DFT results

Calculations on an O atom (bonded to 3 Ga and 1 Zn at 1.85 to 2.29 Å) in amorphous Ga-Zn-O with Ga:Zn = 2:1 (non-defective cell, melt-quench realization 3) with HSE06 on r2SCAN geometries (remark: such values missed their lab check; a learned potential made the glass) yield an oxygen-17 quadrupolar coupling C_Q of 2.41 MHz. With scalar-relativistic PBE0, we obtain for an isolated pair of neutral Lu and Re atoms (lowest electronic state found, head-on collision, by centre-of-mass energy) (remark: not checked against measurements) a minimum interatomic separation R_min in a collision at 300 eV of 0.970 angstrom, a minimum interatomic separation R_min in a collision at 1000 eV of 0.751 angstrom and a minimum interatomic separation R_min in a collision at 3000 eV of 0.573 angstrom. With rev-vdW-DF2//r2SCAN+rVV10, we obtain for a neutral In atom on Si's site in H-covered Si(001)-2×1, strained by −3.0% in its plane (2.22 nm² cell) (remark: r2SCAN+rVV10 missed its lab check) a surface segregation energy from the 9th to the 6th atomic layer, negative if favored of -0.02 eV and a segregation energy from the ninth atomic layer to the top atomic layer, with that site's H gone to the gas as ½ H2 (negative if favourable) of -0.53 eV. With r2SCAN meta-GGA, we obtain for Al₃Sc (space group Pm-3m, cubic) (L1₂, sheared along [1-10] on (110), normal and other shear stresses relaxed) a min. Al-Al distance at max. stress (neighbors defined at zero strain) of 2.79 angstrom, a length of the longest original Al–Al bond at the stress maximum of 3.06 angstrom, a smallest aluminum–scandium separation at maximum stress between atoms that were neighbours at zero strain of 2.79 angstrom and a maximum Al–Sc bond length at peak stress (bonds as defined in the unstrained crystal) of 3.06 angstrom.